- zinc-blende GaP (F4̄3m), vacancy–tellurium complex (V_P–Te_P), charge +1, spin 1/2, about C1 symmetry, nucleus: Te with 4 Ga at 2.62 to 2.89 Å, part of the defect, 4.24 Å from the atom with the most spin: PBEsol on HSE06 geometries (remark: this charge is never the stable one; the isotropic part lacks core polarization; in a test radical the isotropic part was over 25% off the all-electron value) isotropic ¹²⁵Te hyperfine coupling a -158 MHz, anisotropic ¹²⁵Te hyperfine constant b (A∥ = a + 2b) -15.9 MHz